Formula	Space group	System	Functional	Remark	Result
tetragonal MgAg2GeTe4	I-4	(001) biaxial strain, ε∥ = -2.4%, ε⊥ = 0	HSE06@PBE	doubtful: the step to a band edge, which was taken from another method's bands, may not hold here	theoretical band gap 1.04 eV
orthorhombic FeCoPdNi	Pmmm	-	SevenNet-0 (machine-learned potential)	-	lowest optical phonon at the zone centre (negative if imaginary) 103.4 cm⁻¹
tetragonal Sn3Ge	P-4m2	(001) biaxial strain, ε = -2.4%	DFT (r2SCAN)	-	lowest optical phonon at the zone centre (negative if imaginary) 44.61 cm⁻¹
tetragonal Re2CuGa	P4/mmm	at the lattice parameters of Re2AgGa	DFT (r2SCAN)	-	density of states within about 0.2 eV of the Fermi level 0.626 states/eV per atom; mean Fermi velocity 4.085 10⁵ m/s